DFT results

- NiPtSr (P63/mmc): r²SCAN abs(C_Q) for Ni 27.9 MHz, highest zero-field quadrupole resonance frequency of the Ni nuclei 13.9 MHz
- FeMnNaS3 (P21/m): r²SCAN abs(C_Q) for Mn 9.68 MHz, highest zero-field quadrupole resonance frequency of the Mn nuclei 2.76 MHz, zz component of the Fe electric-field-gradient tensor in its principal axis system 5.16 ×10²¹ V/m², EFG asymmetry (Fe) 0.36